Computed values

According to r²SCAN, CsCl-type MgPd(221) surface (Pm-3m) has a surface energy of 1.37 J/m².

According to GGA-PBEsol, B4CrMg(101) surface (Pbam) has a surface energy of 2.76 J/m².

According to r2SCAN+rVV10, the (211) surface of orthorhombic-I ZrO2 (Pbca) has a surface energy of 1.49 J/m². In the lab, ZrO2 (monoclinic, P21/c) shows a mean surface energy of 3.4 J/m² (surface enthalpy, anhydrous surface, averaged over facets, calorimetry on nanoparticles).

According to r²SCAN, rock-salt lead polonide(100) surface has a surface energy of 0.21 J/m².

According to r²SCAN, B2CoFe4P(114) surface (I4/mcm) has a surface energy of 2.11 J/m².

According to r²SCAN, Mn2Pd9Ta(001) surface (I4/mmm) has a surface energy of 1.48 J/m².

At the r2SCAN+rVV10 level, PSe2(21-2) surface (P21) shows a surface energy of 0.20 J/m².

At the r²SCAN level, F13Na5Zr2(20-1) surface (C2/m) shows a surface energy of 0.37 J/m².

According to r2SCAN+rVV10, La2Te(001) surface (Pnma) (remark: perhaps lowered by a distortion) has a surface energy of 0.80 J/m².

According to r²SCAN, CdO6Pb2Te(31-1) surface (C2/c) has a surface energy of 0.73 J/m².

At the r²SCAN level, HfRh2Sc(211) surface (Fm-3m) shows a surface energy of 1.79 J/m².

According to r²SCAN, the (411) surface of MnZn8 (I4/mmm) (remark: perhaps lowered by a distortion) has a surface energy of 0.84 J/m².

At the r²SCAN level, GaO6Tb3(221) surface (Cmc21) (remark: may be polar) shows a surface energy of 1.28 J/m².

According to r²SCAN, AlN3Sr3(10-12) surface (P63/m) has a surface energy of 0.77 J/m².

At the r²SCAN level, BNbOs(001) surface (Pbam) shows a surface energy of 3.66 J/m².

According to r2SCAN+rVV10, AsInS(001) surface (Pnma) has a surface energy of 0.21 J/m².

According to r²SCAN, the (102) surface of Fe7GaAl4 (Cm) has a surface energy of 1.92 J/m².

According to r²SCAN, NiO4Te(110) surface (P2/c) has a surface energy of 1.18 J/m².

At the r²SCAN level, C2HfTa3(0001) surface (P-3m1) shows a surface energy of 3.01 J/m².

According to r²SCAN, Fe13Pt3(100) surface (Amm2) has a surface energy of 2.39 J/m².

According to r²SCAN, the (20-21) surface of V2IrC (P63/mmc) has a surface energy of 2.68 J/m².

According to r²SCAN, AlO5Ti2(20-3) surface (C2/m) has a surface energy of 0.86 J/m².

At the r²SCAN level, Fe6GeV(0001) surface (R-3m) shows a surface energy of 2.06 J/m².

At the r²SCAN level, inverse Heusler CoFe2Ga(331) surface shows a surface energy of 2.12 J/m².

At the r2SCAN+rVV10 level, GeHLaZn(20-21) surface (P3m1) shows a surface energy of 1.36 J/m².

According to r2SCAN+rVV10, the (010) surface of SrCa3Mg4Si8O24 (P2) has a surface energy of 1.24 J/m².

According to r2SCAN+U, a (101) slab of nickel(II) antimonate (NiSb2O6) (P42/mnm) has a surface energy of 1.59 J/m².

According to r²SCAN, AlTa3(211) surface (Pm-3n) has a surface energy of 2.26 J/m².

At the r²SCAN level, L12 Pd3Y(110) surface (Pm-3m) shows a surface energy of 1.63 J/m².

According to r²SCAN, AsSc2Se(20-21) surface (P63/mmc) has a surface energy of 1.01 J/m².

According to r²SCAN, the (100) surface of CuHg2AlS4 (I-42m) has a surface energy of 0.43 J/m².

At the r²SCAN level, the (001) surface of BaMg5Au3 (Cmcm) shows a surface energy of 0.78 J/m².